Calculated properties

YRhGa₃Ge [I4mm, no. 107]; r2SCAN; average QTAIM atomic volume of Y: 15.7 Å^3; average QTAIM atomic volume of Rh: 21.0 Å^3; average QTAIM atomic volume of Ga: 16.8 Å^3; average QTAIM atomic volume of Ge: 23.0 Å^3
Rb₄Pu₃ZrS₈ [R3̄m, no. 166]; r2SCAN+rVV10; average QTAIM atomic volume of Rb: 27.3 Å^3; average QTAIM atomic volume of Pu: 21.1 Å^3; average QTAIM atomic volume of Zr: 13.5 Å^3; average QTAIM atomic volume of S: 31.2 Å^3
Rb₅ErHfMo₆O₂₄ [R3̄c, no. 167]; r2SCAN; average QTAIM atomic volume of Rb: 26.2 Å^3; average QTAIM atomic volume of Er: 12.9 Å^3; average QTAIM atomic volume of Hf: 10.0 Å^3; average QTAIM atomic volume of Mo: 11.0 Å^3; average QTAIM atomic volume of O: 17.6 Å^3
ordered CaMg₀.₅Zn₁.₅ [R3̄m, no. 166]; r2SCAN; average QTAIM atomic volume of Ca: 15.6 Å^3; average QTAIM atomic volume of Mg: 10.3 Å^3; average QTAIM atomic volume of Zn: 29.2 Å^3
Zr3AuC [Cmcm]; r2SCAN; average QTAIM atomic volume of Zr: 15.4 Å^3; average QTAIM atomic volume of Au: 29.4 Å^3; average QTAIM atomic volume of C: 15.3 Å^3
SrPtPuO₆ [P3̄1c, no. 163]; r2SCAN; average QTAIM atomic volume of Sr: 17.8 Å^3; average QTAIM atomic volume of Pt: 12.5 Å^3; average QTAIM atomic volume of Pu: 14.1 Å^3; average QTAIM atomic volume of O: 15.1 Å^3
LiInUCl₆ [P3̄1c, no. 163]; r2SCAN+U; average QTAIM atomic volume of Li: 3.8 Å^3; average QTAIM atomic volume of In: 32.8 Å^3; average QTAIM atomic volume of U: 19.1 Å^3; average QTAIM atomic volume of Cl: 34.7 Å^3
Rb₃ScSb₂ [Ibam, no. 72]; r2SCAN+rVV10; average QTAIM atomic volume of Rb: 34.0 Å^3; average QTAIM atomic volume of Sc: 14.3 Å^3; average QTAIM atomic volume of Sb: 66.2 Å^3